Simulation summary

Calculations on the etch step (*O)3Si(OH) + H2O(g) → (*O)2Si(OH)2 + *OH (H2O breaking the Si-O back bond, with a neighbouring group of the surface as the proton's relay) on α-quartz SiO2(10-10) with 7.6 vicinal silanols per nm² (simulation cell of 1.31 nm²) with transition-state theory on RPBE//r2SCAN+rVV10 (remark: r2SCAN+rVV10 missed its lab check on barriers) yield a log base 10 of the number of barrier crossings per second per open site from the gas at 25 °C and 1 Torr of -43.9, a log base 10 of the number of barrier crossings per second per open site from the gas at 250 °C and 1 Torr of -24.6, a log base 10 of the number of barrier crossings per second per open site from the gas at 600 °C and 1 Torr of -14.3, a log10 of the rate constant in s⁻¹ for passage from the adsorbed state through the TS at 25 °C of -36.5 and a log10 of the rate constant in s⁻¹ for passage from the adsorbed state through the TS at 250 °C of -15.9.